First-principles data

When Ti at an interstitial site in gallium antimonide (GaSb) is calculated with HSE06, the d_min(Ti–Ga), q = +2 is 2.76 Å and the d_min(Ti–Ga), q = +1 is 2.72 Å.